{"formula": "melt-quenched amorphous Ca–Mg (55 at.% Ca and 45 at.% Mg)", "xc": "r²SCAN", "remark": "a learned potential made the glass", "density [g/cm³]": 1.631, "mean coordination": 12.3, "mean bond length [Å]": 3.612, "formation energy [eV/atom]": 0.00400}